Calculated properties

RPBE//rev-vdW-DF2 run on IrAl (210) (Pm-3m, #221), outer planes as cut: Ir/Al/Ir/Al at depths of 0.0/0.7/1.3/2.0 Å (remark: not checked against measurements) finished: work function = 4.46 eV